[transition-state theory on rev-vdW-DF2//r²SCAN+rVV10 (no better than guessing on published processes)] pristine Mo(110) compared with an amorphous Si₃N₄ surface carrying 4.3 NH₂ and 4.3 NH groups per nm², initial uptake of MoCl5 after the inhibitor pyrrole (100 Pa; a full layer wherever it stays), precursor pressure of 10 Pa (remark: this method missed its lab check on sticking probabilities; first steps on ideal surfaces, not a film's selectivity; one patch of a glass that a learned potential made; the limits are for a further step that takes 1 s or no time; the slab has a lower form; this approach missed its lab check on selectivity; uptake on Mo(110) is rough; uptake on Si3N4 is rough): minimum log10 ratio of the uptake rate on Mo(110) to that on Si₃N₄ at 250 °C = -2.6, minimum log10 ratio of the uptake rate on Mo(110) to that on Si₃N₄ at 400 °C = -5.2, minimum log10 ratio of the uptake rate on Mo(110) to that on Si₃N₄ at 550 °C = -7.6, upper limit of log10 of the uptake rate on Mo(110) over that on Si₃N₄ at 250 °C = 0.0, upper limit of log10 of the uptake rate on Mo(110) over that on Si₃N₄ at 400 °C = -2.4, upper limit of log10 of the uptake rate on Mo(110) over that on Si₃N₄ at 550 °C = -1.8